Calculated properties

DFT-PBEsol predicts that ordered In0.75Ga0.25N (Pm) (+2% biaxial strain in the (010) plane) has an average volume per atom of 14.7 A^3/atom.